bare TiN(100), one impact of a neutral 15 eV Ar atom, incident along the normal, aimed at a point 0.1 Å from the middle of the widest gap between the top atoms, on a line that passes 1.40 Å from N at the top and 1.58 Å from N at the top, slab at 0 K, depths below the host's highest atom, negative above it; r2SCAN molecular dynamics (remark: one trajectory, not a mean); instantaneous slab kinetic energy (t = 186.8 fs) 4.24 eV